First-principles data

compound  system  functional  mixing enthalpy ΔH_mix with respect to Mo₂S₃Te and Mo₂Se₃Te in the same 2D structure [meV per atom]
Mo₄Se₅STe₂  atomically thin sheet  DFT (PBEsol)  1.403